We ran RPBE on r²SCAN geometries on Ni hopping between interstitial positions in tetragonal elemental tantalum (P4$_{2}$/mnm) (remark: the same calculation in r2SCAN missed its lab check; a lower path may be missing) and found that its highest transition-state energy, with the substitutional dopant as the zero of energy is 2.73 eV.